Calculated properties

| compound | symmetry | case | method | mean transverse strain [%] |
|---|---|---|---|---|
| rhombohedral VCoNiSi3 (vanadium cobalt nickel silicide) | R3m, #160 | uniaxial strain ∥ [0001]: +1.2% | r2SCAN | -0.288 |
| D022 VNi3 | - | uniaxial strain ∥ [001]: +1% | PBEsol | -0.333 |
| WZ InP | - | uniaxial strain ∥ [0001]: +3.6% | PBEsol | -0.742 |
| hcp Re | P63/mmc, #194 | uniaxial strain ∥ [1-100]: +1.6% | PBE | -0.449 |
| trigonal HfTa5C6 (hafnium tantalum carbide) | P-3m1, #164 | uniaxial strain ∥ [0001]: -1.2% | PBEsol | 0.312 |
| tetragonal intermetallic HfCrFe2 | P4/mmm, #123 | uniaxial strain ∥ [001]: -1.2% | PBEsol | 0.384 |
| trigonal Cs4BiTaF12 (cesium bismuth tantalum fluoride) | P-3m1, #164 | uniaxial strain ∥ [1-100]: -2% | PBE | 0.675 |
| tetragonal LaAlO3 (lanthanum aluminum oxide) | I4/mcm, #140 | uniaxial strain ∥ [001]: -1.5% | PBE | 0.441 |
| rhombohedral Sc2InGaO6 (scandium indium gallium oxide) | R3, #146 | uniaxial strain ∥ [11-20]: -0.75% | PBE | 0.256 |
| HfSnSi2O8 | I-4m2 | -1.5% uniaxial strain along [001] | PBEsol | 0.499 |
| rhombohedral Mg2SnSiO6 | R3, #146 | uniaxial strain ∥ [0001]: +3.6% | PBE | -0.459 |
| tetragonal Ca2Ni6P5 (calcium nickel phosphide) | I4/mmm, #139 | uniaxial strain ∥ [001]: -1.5% | PBEsol | 0.454 |
| In2Al3As4Sb | R3m | -0.8% uniaxial strain along [11-20] | PBEsol | 0.212 |
| L10 TiGa | P4/mmm, #123 | uniaxial strain ∥ [001]: +1.2% | PBE | -0.396 |
| Fe7CoNi6 | P4/mmm | -1.2% uniaxial strain along [001] | PBEsol | 0.528 |
| rhombohedral AgCuTa2O6 (silver copper tantalum oxide) | R32, #155 | uniaxial strain ∥ [0001]: +0.5% | PBEsol | -0.169 |
| rhombohedral Mg2AsI | R3m, #160 | uniaxial strain ∥ [11-20]: +3% | PBEsol | -1.122 |
| rhombohedral BaTiO3 | - | uniaxial strain ∥ [0001]: -3% | PBEsol | 0.450 |
| CuPt-ordered GaP0.5As0.5 | - | uniaxial strain ∥ [0001]: -1.5% | PBE | 0.269 |
| hexagonal Li8GeO6 | P63cm, #185 | uniaxial strain ∥ [1-100]: +4.5% | LDA | -1.074 |
| trigonal Sn2GeTe3 | P-3m1, #164 | uniaxial strain ∥ [1-100]: +1.6% | PBE | -0.421 |
| hexagonal ScAl3C3 (scandium aluminum carbide) | P63/mmc, #194 | uniaxial strain ∥ [0001]: -1% | PBEsol | 0.152 |
| tetragonal KNaAl2Te4 (potassium sodium aluminum telluride) | I422, #97 | uniaxial strain ∥ [001]: +3% | PBEsol | -0.521 |
| GaAl4As5 | R3m | +2.4% uniaxial strain along [0001] | PBEsol | -0.470 |
| trigonal ordered Ga0.5Al0.5N | P3m1, #156 | uniaxial strain ∥ [0001]: -2.25% | PBE | 0.457 |
| tetragonal CsRbFCl | P4mm, #99 | uniaxial strain ∥ [110]: +1.5% | PBE | -0.384 |
| trigonal SnPb2SeTe2 | P-3m1, #164 | uniaxial strain ∥ [11-20]: -1.2% | r2SCAN | 0.373 |
| tetragonal intermetallic Mn2FeCo | P4/mmm, #123 | uniaxial strain ∥ [001]: +1% | PBEsol | -0.387 |
| trigonal ordered Sn0.375Si0.125Ge0.5 | P3m1, #156 | uniaxial strain ∥ [0001]: +2% | PBE | -0.394 |
| tetragonal perovskite SrZrO3 | - | uniaxial strain ∥ [110]: -2% | PBE | 0.380 |
| Nb2RuCu | P4/mmm | -2% uniaxial strain along [001] | r2SCAN | 0.843 |
| delafossite AgAlO2 | R-3m | -1.2% uniaxial strain along [0001] | PBEsol | 0.243 |